Computed values

Formula  Case  Method  Remark  Result
amorphous oxide of In and Zn in the atomic ratio 1:3  O atom (bonded to 2 In and 2 Zn at 1.89 to 2.26 Å), undefected host, quenched structure no. 3  r2SCAN with semicore states  such values missed their lab check; a learned potential made the glass  ¹⁷O quadrupolar coupling constant C_Q 2.24 MHz
low-density amorphous InGaZnO4 (5.24 g/cm³)  O atom (bonded to 1 Ga and 2 Zn at 1.84 to 2.09 Å), undefected host, quenched structure no. 1  r2SCAN  such values missed their lab check; a learned potential made the glass  ¹⁷O quadrupolar coupling constant C_Q 3.87 MHz; quadrupolar asymmetry 0.17
amorphous oxide of Ga and Zn in the atomic ratio 5:1  O atom (bonded to 2 Ga; 3.90 Å from the defect) at an O vacancy holding two H (charge 0; as two H on metals; the missing O was bonded to 2 Ga and 2 Zn; nearest metals Zn at 1.8 Å, Ga at 2.0 Å, Ga at 2.1 Å, Zn at 2.3 Å and Ga at 3.3 Å)  r2SCAN  such values missed their lab check; a learned potential made the glass  ¹⁷O quadrupolar coupling constant C_Q 5.81 MHz; quadrupolar asymmetry 0.62
amorphous In-Ga-Zn-O (In:Ga:Zn = 1:3:2)  O atom (bonded to 2 In and 2 Zn; 3.45 Å from the defect) at interstitial H (charge -1; as H on metal; nearest metals Ga at 1.5 Å, Zn at 2.5 Å, In at 2.5 Å, Ga at 3.0 Å and Zn at 3.4 Å)  r2SCAN  such values missed their lab check; a learned potential made the glass; usually not the lowest form at this charge; the sign means little, as η is near 1  ¹⁷O quadrupolar coupling constant C_Q -2.07 MHz; quadrupolar asymmetry 0.90
amorphous oxide of Ga and Zn in the atomic ratio 1:5  O atom (bonded to 1 Ga and 2 Zn; 3.72 Å from the defect) at interstitial H (charge -1; as H on metal; nearest metals Zn at 1.7 Å, Zn at 1.8 Å, Zn at 2.6 Å, Zn at 3.3 Å and Zn at 3.3 Å)  HSE06 on r2SCAN geometries  such values missed their lab check; a learned potential made the glass; usually not the lowest form at this charge  ¹⁷O quadrupolar coupling constant C_Q 4.15 MHz
amorphous In-Ga-Zn oxide (In:Ga:Zn = 2:2:1)  O atom (bonded to 2 In and 1 Ga; 2.80 Å from the defect) at interstitial H (charge -1; as a hydroxyl; nearest metals Ga at 2.3 Å, In at 2.7 Å, Ga at 2.9 Å, In at 2.9 Å and Ga at 2.9 Å)  HSE06 on r2SCAN geometries  such values missed their lab check; a learned potential made the glass; metals trap two of the electrons, and in HSE06 such forms are almost never as stable as charge +1  ¹⁷O quadrupolar coupling constant C_Q 5.67 MHz
Ga2O3 in the amorphous state  O atom (bonded to 3 Ga; 3.88 Å from the defect) at interstitial H (charge -1; as H on metal; nearest metals Ga at 1.6 Å, Ga at 2.5 Å, Ga at 2.6 Å, Ga at 2.8 Å and Ga at 3.7 Å)  HSE06 on r2SCAN geometries  such values missed their lab check; a learned potential made the glass; usually not the lowest form at this charge; includes a lasting rearrangement of the glass  ¹⁷O quadrupolar coupling constant C_Q 6.37 MHz
amorphous In-Ga-Zn-O (In:Ga:Zn = 3:1:2)  O atom (bonded to 2 In and 1 Ga; 3.73 Å from the defect) at an O vacancy (charge +2; the missing O was bonded to 3 In; nearest metals In at 2.1 Å, In at 2.2 Å, In at 2.6 Å, In at 2.7 Å and Zn at 3.6 Å)  r2SCAN  such values missed their lab check; a learned potential made the glass  ¹⁷O quadrupolar coupling constant C_Q 4.82 MHz; quadrupolar asymmetry 0.04
amorphous In-Ga oxide (In:Ga = 1:1)  O atom (bonded to 2 In and 1 Ga; 3.56 Å from the defect) at an O vacancy holding one H (charge -1; as H on metal; the missing O was bonded to 1 In and 2 Ga; nearest metals Ga at 1.9 Å, Ga at 2.0 Å, In at 2.2 Å, In at 3.1 Å and Ga at 3.2 Å)  r2SCAN  such values missed their lab check; a learned potential made the glass; it may ionize in a larger cell; metals trap two of the electrons, and in HSE06 such forms are almost never as stable as charge +1  ¹⁷O quadrupolar coupling constant C_Q -2.60 MHz; quadrupolar asymmetry 0.52
In2O3 in the amorphous state  O atom (bonded to 4 In at 2.08 to 2.40 Å), undefected host, quenched structure no. 4  r2SCAN with semicore states  such values missed their lab check; a learned potential made the glass  ¹⁷O quadrupolar coupling constant C_Q -1.30 MHz
amorphous In-Ga-Zn-O (In:Ga:Zn = 10:1:1)  O atom (bonded to 3 In; 2.68 Å from the defect) at interstitial H (charge -1; as H on metal; nearest metals In at 1.8 Å, In at 1.8 Å, In at 3.2 Å, In at 3.3 Å and In at 3.5 Å)  LAK on r2SCAN geometries  such values missed their lab check; a learned potential made the glass; usually not the lowest form at this charge; includes a lasting rearrangement of the glass  ¹⁷O quadrupolar coupling constant C_Q 2.85 MHz
amorphous In-Ga-Zn-O (In:Ga:Zn = 2:3:1)  O atom (bonded to 2 In and 2 Ga; 3.05 Å from the defect) at an O vacancy holding two H (charge +2; as one H on metal and a hydroxyl; the missing O was bonded to 1 In and 2 Ga; nearest metals Ga at 2.0 Å, In at 2.0 Å, Ga at 2.5 Å, Zn at 3.5 Å and Ga at 3.5 Å)  LAK on r2SCAN geometries  such values missed their lab check; a learned potential made the glass  ¹⁷O quadrupolar coupling constant C_Q 2.52 MHz
amorphous In-Ga-Zn-O (In:Ga:Zn = 2:1:1)  O atom (bonded to 2 Ga and 2 Zn; 2.82 Å from the defect) at an O vacancy (charge +2; the missing O was bonded to 1 In and 2 Ga; nearest metals In at 2.0 Å, Ga at 2.6 Å, Ga at 2.7 Å, Zn at 3.1 Å and Zn at 3.3 Å)  LAK on r2SCAN geometries  such values missed their lab check; a learned potential made the glass; the sign means little, as η is near 1  ¹⁷O quadrupolar coupling constant C_Q 3.01 MHz
amorphous oxide of In and Zn in the atomic ratio 1:2  O atom (neighbours Zn at 1.98 Å (which has 4 O), In at 2.06 Å (5 O), In at 2.10 Å (5 O); 2.53 Å from the defect) at an O vacancy (charge 0; the missing O was bonded to 2 In and 2 Zn; nearest metals In at 2.0 Å, Zn at 2.0 Å, Zn at 2.1 Å, In at 2.4 Å and Zn at 3.4 Å)  r2SCAN  such values missed their lab check; a learned potential made the glass; it may ionize in a larger cell  ¹⁷O quadrupolar coupling constant C_Q 5.66 MHz; quadrupolar asymmetry 0.62
amorphous In-Ga-Zn oxide (In:Ga:Zn = 4:1:1)  O atom (bonded to 4 In at 2.13 to 2.27 Å), defect-free, quenched sample 1  r2SCAN  such values missed their lab check; a learned potential made the glass  ¹⁷O quadrupolar coupling constant C_Q -2.09 MHz; quadrupolar asymmetry 0.09
amorphous oxide of Ga and Zn in the atomic ratio 1:2  O atom (bonded to 1 Ga and 3 Zn; 3.65 Å from the defect) at an O vacancy holding one H (charge +1; as H on metal; the missing O was bonded to 4 Zn; nearest metals Zn at 1.8 Å, Zn at 2.0 Å, Zn at 2.5 Å, Zn at 3.0 Å and Ga at 3.0 Å)  LAK on r2SCAN geometries  such values missed their lab check; a learned potential made the glass  ¹⁷O quadrupolar coupling constant C_Q -3.72 MHz
amorphous In-Zn oxide (In:Zn = 2:1)  O atom (bonded to 2 In and 2 Zn at 1.97 to 2.30 Å), defect-free, quenched sample 2  r2SCAN with semicore states  such values missed their lab check; a learned potential made the glass  ¹⁷O quadrupolar coupling constant C_Q 2.40 MHz
amorphous In-Ga oxide (In:Ga = 3:1)  O atom (bonded to 2 In and 1 Ga; to 3 In and 1 Ga without the defect; 2.97 Å from the defect) at interstitial H (charge -1; as H on metal; nearest metals In at 1.8 Å, In at 2.0 Å, Ga at 3.3 Å, Ga at 3.4 Å and Ga at 3.5 Å)  r2SCAN  such values missed their lab check; a learned potential made the glass; usually not the lowest form at this charge; includes a lasting rearrangement of the glass; the sign means little, as η is near 1  ¹⁷O quadrupolar coupling constant C_Q 3.94 MHz; quadrupolar asymmetry 0.92
amorphous In-Ga-Zn-O (In:Ga:Zn = 4:2:3)  O atom (bonded to 1 In, 1 Ga and 2 Zn; 3.42 Å from the defect) at an O vacancy (charge +2; the missing O was bonded to 2 In and 2 Ga; nearest metals Ga at 2.3 Å, In at 2.3 Å, Ga at 2.6 Å, In at 2.6 Å and In at 3.4 Å)  LAK on r2SCAN geometries  such values missed their lab check; a learned potential made the glass; the sign means little, as η is near 1  ¹⁷O quadrupolar coupling constant C_Q -2.03 MHz
amorphous In-Ga-Zn-O (In:Ga:Zn = 1:3:6)  O atom (bonded to 1 In, 1 Ga and 1 Zn; 3.21 Å from the defect) at an O vacancy holding one H (charge -1; as H on metal; the missing O was bonded to 1 Ga and 3 Zn; nearest metals Ga at 1.8 Å, Zn at 1.9 Å, Zn at 2.2 Å, Zn at 2.6 Å and Zn at 3.3 Å)  LAK on r2SCAN geometries  such values missed their lab check; a learned potential made the glass; metals trap two of the electrons, and in HSE06 such forms are almost never as stable as charge +1  ¹⁷O quadrupolar coupling constant C_Q 5.02 MHz
amorphous In-Ga-Zn oxide (In:Ga:Zn = 5:1:6)  O atom (bonded to 1 In and 3 Zn; 3.26 Å from the defect) at an O vacancy holding one H (charge -1; as H on metal; the missing O was bonded to 1 In, 1 Ga and 1 Zn; nearest metals In at 1.7 Å, In at 2.0 Å, In at 2.3 Å, Zn at 2.3 Å and Zn at 3.7 Å)  r2SCAN  such values missed their lab check; a learned potential made the glass; the structure isn't a minimum in HSE06; metals trap two of the electrons, and in HSE06 such forms are almost never as stable as charge +1  ¹⁷O quadrupolar coupling constant C_Q 2.24 MHz; quadrupolar asymmetry 0.18
amorphous In-Ga-Zn oxide (In:Ga:Zn = 1:1:2)  O atom (bonded to 3 In at 2.04 to 2.09 Å), defect-free, quenched sample 5  HSE06 on r2SCAN geometries  such values missed their lab check; a learned potential made the glass  ¹⁷O quadrupolar coupling constant C_Q 6.39 MHz
amorphous In-Ga-Zn oxide (In:Ga:Zn = 1:2:1)  O atom (bonded to 2 In and 1 Ga; 3.45 Å from the defect) at an O vacancy holding one H (charge +1; as H on metal; the missing O was bonded to 1 In and 2 Ga; nearest metals Ga at 1.8 Å, In at 1.9 Å, Ga at 2.2 Å, Ga at 3.6 Å and Ga at 3.7 Å)  r2SCAN  such values missed their lab check; a learned potential made the glass; includes a lasting rearrangement of the glass  ¹⁷O quadrupolar coupling constant C_Q 5.02 MHz; quadrupolar asymmetry 0.64
amorphous In-Ga-Zn-O (In:Ga:Zn = 2:1:2)  O atom (bonded to 1 In, 1 Ga and 1 Zn; 3.31 Å from the defect) at an O vacancy holding one H (charge +1; as H on metal; the missing O was bonded to 1 In, 1 Ga and 2 Zn; nearest metals Zn at 2.0 Å, Zn at 2.0 Å, Ga at 2.2 Å, In at 2.9 Å and Zn at 3.1 Å)  HSE06 on r2SCAN geometries  such values missed their lab check; a learned potential made the glass; includes a lasting rearrangement of the glass; the sign means little, as η is near 1  ¹⁷O quadrupolar coupling constant C_Q 4.37 MHz